With DFT (r2SCAN), we obtain for C40 NbSi2 [P6222] a cohesive energy (E_c) of 5.78 eV per atom.
Calculations on Cs5P5Se12 [P-4] with DFT (r2SCAN) yield a cohesive energy (E_c) of 3.05 eV per atom.
Calculations on corundum-type V2O3 [R-3c] with DFT (r2SCAN) yield a cohesive energy (E_c) of 6.23 eV per atom. In experiments on it, the cohesive energy is 6.21 eV per atom (heats of formation).
Calculations on UAl3 [Pm-3m] with DFT (r2SCAN) yield a cohesive energy (E_c) of 4.34 eV per atom.
Calculations on Bi-I with DFT (r2SCAN) yield a cohesive energy (E_c) of 2.28 eV per atom. In experiments on it, the cohesive energy is 207 kJ/mol, or 2.15 eV per atom (atomisation energy).
With DFT (r2SCAN), we obtain for Pb4Ga4GeS12 [P-421c] a cohesive energy (E_c) of 3.68 eV per atom.
Calculations on Eu3In2P4 [Pnnm] with DFT (r2SCAN) yield a cohesive energy (E_c) of 3.84 eV per atom.
With r2SCAN+rVV10, we obtain for C15 ZrFe2 [Fd-3m] a cohesive energy (E_c) of 5.48 eV per atom.